DFT-PBEsol gives Mn2Ru5RhGa4 in Cm (biaxially strained by +3% in the (010) plane, cell otherwise fixed) (remark: not the ground state) a magnetic moment of 0.43 μB per atom.
LAK gives Ti3FeO6 in Cmc21 (remark: doubtful) a magnetic moment of 0.20 μB per atom.
LAK predicts that Hf3Co4Al in R-3m (in the Hf3Ru4Al lattice) has a magnetic moment of 0.38 μB per atom.
LDA (VWN) predicts that D019 Ni3In has a magnetic moment of 0.00 μB per atom.
PBEsol+SOC predicts that Fe in Fm-3m (uniaxially strained by +1% along [111]) (remark: doubtful) has a magnetic moment of 0.44 μB per atom. In the lab, unstrained Fe (phase not stated) shows a saturation moment per atom of 2.22 μB (bulk crystalline).
DFT-PBEsol predicts that Ag2MnSiS4 in I-42m (spins parallel) has a magnetic moment of 0.62 μB per atom.
WC gives Fe2Au6Ag in C2/m a magnetic moment of 0.72 μB per atom.
DFT (r2SCAN) gives AgCoI4 in C2 a magnetic moment of 0.00 μB per atom.